InScTe3 (#36), gap: HSE06, wavelength: 1550, height: 310 / an index that was given by hand (remark: with an index that was given by hand) / minimum waveguide pitch (two guides, λ = 1550 nm) 1090 nm / largest principal refractive index at 1550 nm 3.25